A (100)-oriented surface of YAgTe2 (P-421m) (t_film = 13.8 Å) was studied in PBEsol, where its surface energy per unit area equals 0.51 J/m^2.
Within PBE, the (001) surface of high-temperature clinoenstatite (MgSiO3) (C2/c) (5.0 Å film) is found to have a surface energy per unit area of 1.03 J/m^2.
Within PW91, the (100) surface of IrNiGe2 (Pmn21) (5.4 Å film) (remark: doubtful: it includes the strain energy of another functional's geometry) is found to have a surface energy per unit area of 1.66 J/m^2.
Within MACE-MPA-0 (machine-learned potential), a (010)-oriented surface of ordered WSi1.5Ge0.5 (Amm2) (t_film = 6.9 Å) is found to have a surface energy per unit area of 1.74 J/m^2.
As measured, Mo (Im-3m) has a mean surface energy of 2.6 J/m². Within r2SCAN, a (110)-oriented surface of molybdenum (Im-3m) (t_film = 8.9 Å) (remark: doubtful: it includes the strain energy of another functional's geometry) is found to have a surface energy per unit area of 3.04 J/m^2.
In experiments on Sn (I41/amd), the mean surface energy is 0.68 J/m² (polycrystal). Within LDA, a (100)-oriented surface of white tin (elemental tin) (t_film = 17.5 Å) (remark: doubtful: it includes the strain energy of another functional's geometry) is found to have a surface energy per unit area of 0.62 J/m^2.
A (111)-oriented surface of fluorite-type platinum dialuminide (t_film = 10.2 Å) was studied in SevenNet-l3i5 (machine-learned potential), where its surface energy per unit area equals 0.99 J/m^2.
A (11-20)-oriented surface of Li2F (P-3m1) (t_film = 5.8 Å) was studied in PBE, where its surface energy per unit area equals 0.41 J/m^2.